{"formula": "InPS3Se", "sg": "P1", "case": "Tl at the In position, dopant: Tl, 25%", "xc": "HSE06", "calculated widest DOS gap near the Fermi level EF [eV]": 2.362, "calculated HOMO-LUMO gap [eV]": 2.362}